DFT results

formula & case & functional & remark & Ru 3d5/2 CLS relative to the substrate component [eV] \\
\hline
clean RuAl(110) slab & surface Ru atom (bonded to 6 Al and 4 Ru, and to Sn of the adsorbate; level with the adsorbate-free surface's top heavy atom) beside intact adsorbed SnCl4, θ = 1.00 nm⁻² & PBEsol ΔSCF on r²SCAN+rVV10 geometries & its lab check passed, but had no case like this; partly dissociated, with a bond stretched by over 18%; at best metastable, as a reacted form is lower & 0.06 \\